{"compound": "orthorhombic Al3Co", "space_group": "No. 63", "method": "LDA", "cell volume per atom [Å³/atom]": 13.1}
{"compound": "hexagonal Ti2S", "space_group": "No. 194", "method": "LDA", "DOS near E_F (about ±0.2 eV) [states/eV per atom]": 0.674}
{"compound": "cubic SrGeO3 (strontium germanate)", "space_group": "No. 221", "method": "r2SCAN", "ΔH_f [eV/atom]": -2.44}
{"compound": "tetragonal CuAu6", "space_group": "No. 123", "method": "HISS+SOC", "cell volume per atom [Å³/atom]": 18.0}
{"compound": "monoclinic Pt2TaSe4Te2", "space_group": "No. 12", "method": "HSE06", "theoretical band-gap energy [eV]": 0.00}
{"compound": "trigonal Cd6Te5Se", "space_group": "No. 157", "method": "SevenNet-0 (machine-learned potential)", "stiffness matrix element C44 [GPa]": 9.10, "highest Gamma-point phonon wavenumber of the calculated cell [cm⁻¹]": 154.0, "ν_VRH": 0.372, "longitudinal wave velocity of the polycrystalline aggregate [km s⁻¹]": 3.018, "polycrystalline shear wave velocity [km s⁻¹]": 1.362, "Θ_D (elastic) [K]": 139.4}
{"compound": "B2 AlIr", "space_group": "No. 221", "system": "-2.25% uniaxial strain along [001]", "method": "PET-OMat-S (machine-learned potential)", "E_strain [meV per atom]": 5.302, "uniaxial normal stress (compression negative) [GPa]": -6.102}
{"compound": "Ba3PbSn2O9", "space_group": "P-3m1", "method": "PBEsol", "cell volume per atom [Å³/atom]": 14.5}
{"compound": "face-centered cubic zinc", "measured": "Zn (phase not stated): band gap = 0 eV (a metal, no gap)", "method": "HISS", "theoretical band-gap energy [eV]": 0.00}
{"compound": "orthorhombic Ni2Zn3Y", "space_group": "No. 65", "method": "r²SCAN+rVV10", "DOS near E_F (about ±0.2 eV) [states/eV per atom]": 0.546}
{"compound": "SrSiO3", "space_group": "Pm-3m", "method": "RS-DDH", "theoretical minimum vertical band gap [eV]": 6.077}
{"compound": "rhombohedral In2Zn2MgO6", "space_group": "No. 160", "system": "+2% biaxial strain in the (11-20) plane, other dimensions held", "method": "r2SCAN", "theoretical minimum vertical band gap [eV]": 1.452}
{"compound": "tetragonal RbCsBr2", "space_group": "No. 123", "system": "on the lattice of CsRbCl2", "method": "HSE06", "theoretical minimum vertical band gap [eV]": 6.072}
{"compound": "CaLaNi2As2", "space_group": "P-3m1", "method": "PBEsol+DMFT", "largest long-lived d-shell local moment in the paramagnetic state [μ_B]": 0.085, "largest instantaneous d-electron local moment [μ_B]": 0.967, "quasiparticle mass renormalization": 1.330}
{"compound": "monoclinic NbTaO2I4", "space_group": "No. 8", "method": "HSE06+D3", "average bond length from Ta to its 2 closest atoms [Å]": 1.928, "average bond length from Nb to its 2 closest atoms [Å]": 1.928}
{"compound": "Ag2HgSiTe2Se2", "space_group": "Pc", "method": "PBEsol", "average bond length from Te to its 4 closest atoms [Å]": 2.706, "average bond length from Se to its 4 closest atoms [Å]": 2.567}
{"compound": "tetragonal ZnSc2GeN4", "space_group": "No. 82", "system": "+0.8% biaxial strain in the (110) plane", "method": "PBEsol", "low-frequency dielectric constant": 12.4}
{"compound": "tetragonal Fe2Sr2OS2Cl2", "space_group": "No. 139", "system": "+2% uniaxial strain along [001], other dimensions held", "method": "r2SCAN", "magnetization M [μ_B/atom]": 0.89}
{"compound": "tetragonal HfY2C3", "space_group": "No. 139", "method": "rev-vdW-DF2", "ΔH_f [eV/atom]": -0.38}
{"compound": "rhombohedral BiTaNa2O6", "space_group": "No. 146", "system": "-1.6% biaxial strain in the (0001) plane", "method": "rev-vdW-DF2", "theoretical minimum vertical band gap [eV]": 1.681}
{"compound": "trigonal AlSc2Y3N6", "space_group": "No. 156", "method": "PBEsol", "bulk modulus [GPa]": 190}
{"compound": "MgLaNi2As2", "space_group": "P-3m1", "method": "SevenNet-0 (machine-learned potential)", "ΔH_f [eV/atom]": -0.78}
{"compound": "cubic AlIrZrMg", "space_group": "No. 216", "method": "PET-OMat-S (machine-learned potential)", "Hill shear modulus [GPa]": 59.64, "Young's modulus (Voigt–Reuss–Hill average) [GPa]": 156.5, "stiffness matrix element C11 [GPa]": 181.3, "stiffness matrix element C12 [GPa]": 117.2, "stiffness matrix element C44 [GPa]": 90.27, "ν_VRH": 0.312}
{"compound": "orthorhombic Al3ScInSb5", "space_group": "No. 44", "method": "PBEsol", "cell volume per atom [Å³/atom]": 31.3}